Computed values

At the r2SCAN+rVV10 level, C₁₄H₁₀ClP (No. 4) shows a volume of 10 Å³ per atom. At the r2SCAN+rVV10 level, K₄Y₃MnTe₈ (No. 166) shows a formation energy of -1.4 eV per atom.